In₂Al₂GaSb₅ (No. 5)
functional: DFT-PBE
remark: doubtful: the gap is so narrow that the bands may be inverted
reciprocal of the direction-averaged inverse hole effective mass: 0.043 m₀